At the BEEF-vdW level, Sc4AsTeSeS (Imma) (Imma-type order, 100% pairs of dissimilar atoms) shows a density of states within about 0.4 eV of the Fermi level of 0.498 states/eV per atom and an energy relative to the P2/m order of 7.520 meV/atom. At the PBEsol level, barium nickel niobium oxide (Ba3NiNb2O9) (P-3m1) (-2.25% [11-20] uniaxial strain, lateral dimensions fixed) (remark: doubtful) shows a mean electron effective mass of 0.99 m_e. At the MACE-MPA-0 (machine-learned potential) level, sodium lithium lutetium phosphide (NaLi2LuP2) (P-3m1) shows an elastic constant C44 of 46.13 GPa, a Poisson's ratio (Hill average) of 0.184, a longitudinal speed of sound in a polycrystal of 5.115 km/s, a transverse speed of sound in a polycrystal of 3.184 km/s and an elastic Debye temperature of 402.1 K. According to PBEsol, NbVO5 (P4/nmm) (+2% uniaxial strain along [001]) has a volume of 13.4 Å³/atom. At the PBEsol level, vanadium palladium telluride (VPd5Te) (P4/mmm) (uniaxial strain ∥ [001]: -0.75%) shows a density of states within about 0.4 eV of the Fermi level of 0.902 states/eV per atom, a largest spin moment on one atom of 1.577 μB, an energy relative to the unstrained cell of 0.345 meV/atom and a uniaxial stress, positive in tension of -0.699 GPa. According to PBEsol, zinc lead selenide (Zn2PbSe4) (I-42m) (remark: doubtful: differences from other cells or methods may come from unequal k-meshes, smearings or other settings) has a bulk modulus of 31 GPa. At the r2SCAN level, ZnSnAsP (I212121) (uniaxial strain ∥ [100]: +3.6%) shows a volume of 24.2 Å³/atom. According to HISS, intermetallic VPt2Al4 (R-3m) (remark: not the ground state) has a calculated band gap of 0.00 eV. At the PBEsol level, MgSc2O4 (Cmce) shows a formation energy of -3.20 eV/atom. At the r2SCAN level, CaCuO2 (P4/mmm) (+5.4% shear strain between [001] and [100]) shows a calculated band gap of 0.00 eV. In experiments on unstrained CaCuO2 (P4/mmm), the band gap is 1.5 eV. At the r2SCAN level, In2Al3As4Sb (I-4m2) shows a mean electron effective mass of 0.10 m_e. At the WC level, manganese titanium sulfide (Mn2TiS4) (Cm) (+1.6% biaxial strain parallel to (001)) shows a calculated band gap of 0.00 eV.